Calculated properties

compound; space group; system; measured; theory; remark; result
PbZnBa; P6_3/mmc; Mg(Zn) center, 1/8 substitution; -; PBEsol; -; substitution energy -0.02 eV
Hf3Si; Pm-3n; Zr substituting for Hf, 1 in 24; -; r²SCAN; -; substitution energy -0.15 eV
Sc5GeTe5; P-1; Se(Te) center (site 3 of 3), 1/15 substitution; -; HSEsol; -; density of states within about 0.4 eV of the Fermi level 0.245 states/eV per atom
MoVSi2Ge2; Aem2; -; -; r²SCAN; -; energy of formation -0.23 eV/atom
Ru2Ti3; P4/mmm; (110) facet, 6.5 Å slab; -; HSE06; -; calculated band gap 0.00 eV
AmOBr; -; Y(Am) center in a sheet, x_Y = 25%; -; mTASK; -; "net spin moment of the cell 18 μB; largest spin moment on one atom 6.111 μB"
hcp Au; -; (11-20) facet, 4.3 Å slab; -; PBEsol; doubtful; density of states within about 0.2 eV of the Fermi level 0.374 states/eV per atom
Ga4InP2As3; I-4m2; (100) facet, 8.0 Å slab; -; r²SCAN+D4; -; electron affinity 3.95 eV
Sn2AuCu4Ag; Amm2; Cu(Au)^{0} center, relative to the pure elements, supercell of 32 atoms; -; r²SCAN; -; defect formation energy 0.19 eV
GaZnIr2; Cmmm; -; -; r²SCAN; -; "density 15.83 g/cm³; mean distance to the nearest neighbour 2.599 Å; mean distance from Ga to its 8 nearest neighbours 2.592 Å"
BiGaTi3Zr3Sb; P-6; -; -; MACE-MPA-0 (machine-learned potential); -; energy of formation -0.50 eV/atom
IrHf4As; P4/mcc; -; -; PBEsol; -; volume 19.0 Å³/atom
Au3Ag6In2; -; (001) film, about 10 Å thick (on the ordered crystal's own axes), with Cu for the outermost Ag; -; HSE06; -; work function 4.49 eV
L12 Pt3Mn; -; Pd(Mn) center, 1/8 substitution; -; PET-OMat-S (machine-learned potential); -; substitution energy 1.42 eV
InTeS2; R-3m; (11-20) facet, 5.7 Å slab; -; r²SCAN; -; "mean distance to the nearest neighbour 2.549 Å; distance between the film's outermost nuclei 3.875 Å; shortest distance between two atoms 2.492 Å"
TbB6; Pm-3m; (111) facet, 9.4 Å slab; -; PBEsol; -; net moment 0.83 μB/atom
Ag4Cu; P4/nmm; (001) surface, 19.1 Å film; -; r²SCAN+D3(BJ); -; surface energy 1.41 J/m2
Pt5Co4Fe; Pmmm; -; -; PBEsol; -; "density of states within about 0.2 eV of the Fermi level 1.057 states/eV per atom; spin polarisation near the Fermi level -60.92 %; shear modulus (Hill average) 120.5 GPa; Young's modulus (Hill average) 310.7 GPa; largest spin moment on one atom 2.948 μB; Poisson's ratio (Hill average) 0.290"
Rb2AsOF5; I4mm; (100) facet, 8.9 Å slab; -; PBEsol+D3(BJ); -; calculated band gap 3.53 eV
La3Pd; Cmcm; -; -; r²SCAN; -; "lattice constant a 3.960 Å; lattice constant b 12.42 Å; lattice constant c 10.24 Å; density 6.903 g/cm³; mean distance to the nearest neighbour 3.028 Å; shortest distance between two atoms 2.986 Å"
TiPd3La2Ge4; C222; Cd(Pd) center (5-fold site), 1/9 substitution; -; PET-OMat-S (machine-learned potential); -; substitution energy 1.56 eV
Ca4SrS5; C2/m; Va(Ca)^{0} center (site 2 of 2), 30 atoms per supercell; -; r²SCAN+D4; doubtful: the moment doesn't fit the electron count, so bands are partly filled on this k-mesh; "net spin moment of the cell 1.667 μB; largest spin moment on one atom 0.240 μB"
In3Ag7; C2/m; -; -; r²SCAN; -; "density 9.784 g/cm³; mean distance to the nearest neighbour 2.913 Å; lattice constant a 15.06 Å; lattice constant b 4.258 Å; lattice constant c 5.946 Å; β of the conventional cell 101.9 °"
AlNi2Mg; Fm-3m; (110) facet, 4.1 Å slab; -; PBEsol; -; density of states within about 0.2 eV of the Fermi level 0.608 states/eV per atom
Tl2Te; Cmcm; -; -; HSE06; -; calculated band gap 0.00 eV
Cu6CaO8; Fm-3m; Va(Cu)^{0} center, relative to the pure elements, supercell of 30 atoms; -; r²SCAN; doubtful; defect formation energy 2.81 eV
InAgMg2Te4; I-42m; Ge(In) center, 1/4 substitution; -; r²SCAN; -; substitution energy 1.73 eV
NbLiO3; Pm; P(O) center (2-fold site), 1/18 substitution; NbLiO3 (R3c): optical gap 3.9 eV (single crystal, 298 K, approximate, absorption edge near 320 nm, undoped, unreduced); r²SCANh; -; "calculated widest gap near the Fermi level 1.415 eV; calculated gap between filled and empty levels 1.415 eV; net spin moment of the cell 1 μB; largest spin moment on one atom 0.346 μB"
Sn4Ti6Hf; R-3m; (10-11) facet, 4.8 Å slab; -; HISS; doubtful: it includes the strain energy of another functional's geometry; surface energy 1.61 J/m2
RbCuO2; Cmcm; (100) surface, 12.1 Å film; -; SevenNet-l3i5 (machine-learned potential); -; surface energy 0.21 J/m2
InAgAu; I4mm; -; -; r²SCAN; -; volume 19.2 Å³/atom
NiCo5; P-62m; (10-10) facet, 11.1 Å slab; -; BEEF-vdW; doubtful: it includes the strain energy of another functional's geometry; surface energy 2.59 J/m2